{"compound": "rhombohedral CdSnSb2", "space_group": "R3m", "system": "Al_Sn center, substituted fraction x = 1/7", "method": "DFT (PBEsol)", "substitution energy [eV]": -0.1}
{"compound": "rhombohedral GeSb2Se4", "space_group": "R3m", "system": "two-dimensional (2D) nanosheet, 1 ML", "method": "vdW-DF-cx", "remark": "doubtful", "EA [eV]": 5.6}
{"compound": "NiAs-type palladium monotelluride(11-20)", "system": "6.3-Å-thick slab", "method": "DFT (PBE)", "workfunction [eV]": 4.6}
{"compound": "tetragonal ordered MgS0.5Se0.5", "space_group": "P-4m2", "system": "Cl_Se center, substituted fraction x = 1/8", "method": "r2SCAN+D4", "computed maximum bandgap in the neighbourhood of the Fermi energy [eV]": 3.275, "computed E_LUMO − E_HOMO [eV]": 0.000}
{"compound": "GaInAsSb", "space_group": "R3m", "system": "Se substituting for As, 1 in 7", "method": "SevenNet-0 (machine-learned potential)", "substitution energy [eV]": -0.4}
{"compound": "ZnSiO3", "space_group": "C2/m", "system": "(001) surface, 5.5 Å film", "method": "DFT (PBEsol)", "EA [eV]": 4.6}
{"compound": "monoclinic ordered Hf0.5Ti0.5O2(010)", "space_group": "Pc", "system": "14.8-Å-thick slab", "method": "r2SCAN meta-GGA", "EA [eV]": 4.3}
{"compound": "trigonal InGaAlAs3(11-20)", "space_group": "P3m1", "system": "4.1-Å-thick slab", "method": "PET-OMat-S (machine-learned potential)", "E_surf [J/m^2]": 0.4}
{"compound": "CaPd2As2", "system": "slab cut parallel to the (100) plane, ~9 Å thick, indexed on the ordered crystal's axes, outermost As replaced by Ge", "method": "DFT (PBEsol)", "mean NN distance [Å]": 2.586, "separation of the outermost nuclei along the surface normal [Å]": 6.905, "d_NN between a substituted site and the rest of the film [Å]": 2.445}
{"compound": "PbSiGe2", "space_group": "R3m", "system": "neutral Pb-on-Si antisite, 28-atom cell", "method": "MS2", "DOS within ~0.4 eV of E_F [states/eV per atom]": 0.132}
{"compound": "HgZnO2", "space_group": "Cmmm", "method": "r2SCAN meta-GGA", "remark": "doubtful: it includes the strain energy of another functional's geometry", "formation energy from the elements [eV per atom]": -0.9}
{"compound": "Ga3P2As", "space_group": "P3m1", "system": "(11-20) surface, 3.9 Å film", "method": "DFT (PBEsol)", "mean NN distance [Å]": 2.309, "film thickness measured between the outermost atomic centers [Å]": 2.621, "closest atom–atom distance [Å]": 2.284}